## Hf4C3N [Cmmm], +3% uniaxial strain along [100], other dimensions held
DFT-PBEsol results
average DOS within approximately ±0.2 eV of the Fermi level: 0.170 states/eV per atom
tension-positive uniaxial stress: 14.62 GPa

## Ga2InAsSb2 [I-4m2]
RPBE results
remark: doubtful: the k-mesh, or the interpolation on it, may be too coarse
average DOS within approximately ±0.2 eV of the Fermi level: 0.413 states/eV per atom

## rhombohedral antimony, +1% strain along the [11-20] axis, no transverse cell relaxation
DFT-PBE results
remark: doubtful
average DOS within approximately ±0.2 eV of the Fermi level: 0.058 states/eV per atom

## orthorhombic W3GeSi5 [No. 42], [001] axis strained uniaxially by -2%
DFT-PBE results
remark: doubtful
average DOS within approximately ±0.2 eV of the Fermi level: 0.090 states/eV per atom

## orthorhombic CoCu3 [No. 67]
DFT-PBE results
average DOS within approximately ±0.2 eV of the Fermi level: 0.574 states/eV per atom
electron spin polarization in an energy window around E_F: -46.73 %
highest spin magnetic moment among all atomic sites: 1.776 μ_B

## trigonal CrMoN2 [No. 164], biaxial ε_∥ = +3%, (0001) plane
DFT-PBE results
remark: doubtful
average DOS within approximately ±0.2 eV of the Fermi level: 0.732 states/eV per atom
⟨v_F⟩: 3.975 10⁵ m/s
strain energy: 30.97 meV/atom
mean in-plane stress (negative in compression): 17.22 GPa

## TiNbN2 [I41/amd]
DFT (LDA) results
average DOS within approximately ±0.2 eV of the Fermi level: 0.437 states/eV per atom
energy per atom referenced to the C2/m structure: -0.47 meV/atom

## tetragonal molybdenum diarsenide (MoAs2) [No. 139]
r2SCAN+rVV10 results
average DOS within approximately ±0.2 eV of the Fermi level: 0.660 states/eV per atom

## orthorhombic ordered SnHgSe1.5Te0.5 [No. 47]
DFT (LDA) results
average DOS within approximately ±0.2 eV of the Fermi level: 0.281 states/eV per atom

## orthorhombic PdIrGeSi [No. 31]
DFT (r2SCAN) results
average DOS within approximately ±0.2 eV of the Fermi level: 0.189 states/eV per atom

## tetragonal TiCu [No. 123]
DFT (LDA) results
remark: doubtful
average DOS within approximately ±0.2 eV of the Fermi level: 1.633 states/eV per atom
electron spin polarization in an energy window around E_F: -0.15 %

## orthorhombic KAlRu2O6 [No. 44], biaxial ε_∥ = -0.5%, (001) plane
DFT (r2SCAN) results
remark: doubtful: the average over energy may be far from the value at the Fermi level itself, and can even change the other way
average DOS within approximately ±0.2 eV of the Fermi level: 0.573 states/eV per atom

## cubic AgCu2Sb [No. 216], at a pressure of 6 GPa
DFT-PBEsol results
average DOS within approximately ±0.2 eV of the Fermi level: 0.323 states/eV per atom
⟨v_F⟩: 6.249 10⁵ m/s

## Ti5Al2C3 MAX phase, biaxial ε_∥ = +2%, (0001) plane
DFT (r2SCAN) results
average DOS within approximately ±0.2 eV of the Fermi level: 0.276 states/eV per atom

## orthorhombic Nb3V2N5 [No. 38], biaxial ε_∥ = +1%, (100) plane
DFT-PBE results
average DOS within approximately ±0.2 eV of the Fermi level: 0.155 states/eV per atom

## ScAuGe [P63mc]
LAK results
remark: doubtful
average DOS within approximately ±0.2 eV of the Fermi level: 0.132 states/eV per atom

## GePb7 [P-43m]
SCAN results
average DOS within approximately ±0.2 eV of the Fermi level: 0.210 states/eV per atom

## Fe2CoNi [P2/m], -2% uniaxial strain along [010]
DFT-PBEsol results
average DOS within approximately ±0.2 eV of the Fermi level: 1.012 states/eV per atom
⟨v_F⟩: 2.692 10⁵ m/s
electron spin polarization in an energy window around E_F: -60.03 %
highest spin magnetic moment among all atomic sites: 2.530 μ_B
strain energy: 0.488 meV/atom
tension-positive uniaxial stress: -0.058 GPa

## orthorhombic NiCu3 [No. 67]
vdW-DF results
average DOS within approximately ±0.2 eV of the Fermi level: 0.694 states/eV per atom
electron spin polarization in an energy window around E_F: -41.97 %
highest spin magnetic moment among all atomic sites: 0.374 μ_B

## orthorhombic LaZnSn [No. 46]
revPBE results
average DOS within approximately ±0.2 eV of the Fermi level: 0.563 states/eV per atom

## rhombohedral HfWCSi [No. 160]
DFT (r2SCAN) results
average DOS within approximately ±0.2 eV of the Fermi level: 0.234 states/eV per atom
⟨v_F⟩: 3.717 10⁵ m/s

## orthorhombic AgCu3Ni2Sn2 [No. 25]
LAK results
average DOS within approximately ±0.2 eV of the Fermi level: 0.410 states/eV per atom

## trigonal CoAg2Cu5 [No. 156], [1-100] axis strained uniaxially by -2.25%
DFT (r2SCAN) results
average DOS within approximately ±0.2 eV of the Fermi level: 0.391 states/eV per atom
electron spin polarization in an energy window around E_F: -27.79 %
highest spin magnetic moment among all atomic sites: 2.012 μ_B

## trigonal ordered Ge0.5Si2Sn0.5C2 [No. 156], at a pressure of 2 GPa
GFN1-xTB (tight binding) results
average DOS within approximately ±0.2 eV of the Fermi level: 0.327 states/eV per atom